Calculated properties

Compound & Functional & Electron phonon coupling lambda & Three lowest branches share of lambda [%] & Superconducting temperature [K] & Superconducting temperature anisotropic [K] & Superconducting temperature by McMillan's formula [K] & Superconducting temperature by Allen and Dynes formula [K] \\
\hline
Heusler Ni$_2$TiGa & r²SCAN & 0.81 & 66 & 4.8 & 5.2 & 5.2 & 5.4 \\